Simulation summary

Lu2OSeF2 (R-3m), (11-20) biaxial strain, ε∥ = +2%, ε⊥ = 0
functional: r2SCAN meta-GGA
calculated energy band gap: 2.97 eV

CuAg (P63/mmc)
functional: r2SCAN meta-GGA
density ρ: 8.636 g/cm^3
avg. NN distance rNN: 2.495 angstrom
unit-cell edge length a: 3.985 angstrom
c-axis length: 4.793 angstrom
average distance from the Ag site to its 6 nearest neighbors: 2.594 angstrom
lab value: CuAg (amorphous): density 9.75 g/cm³ (metallic glass)

Pb2NaKBr6 (R3), +2.4% axial strain in the [1-100] direction
functional: r2SCAN meta-GGA
static k value: 19.1

Ni2CoPt6Mg3 (C2/m)
functional: PBEsol+DMFT
largest persistent d-electron local moment in the paramagnet: 1.566 Bohr magnetons
max. instantaneous d moment: 1.875 Bohr magnetons
quasiparticle mass enhancement factor m*/mb: 2.538

ZnLi4As2 (R-3m)
functional: HSE06 hybrid DFT
calculated energy band gap: 1.35 eV

Ba3NAs (P63/mmc)
functional: r2SCAN+SOC
effective mass of electrons: 0.35 mₑ

ZnYCa (I4mm)
functional: HSE06 hybrid DFT
wavenumber of the lowest-lying optical phonon at the Brillouin zone centre (negative if imaginary): 119.9 cm⁻¹

AlPtTi (P63/mmc)
functional: MS0
E_f: -1.04 eV atom⁻¹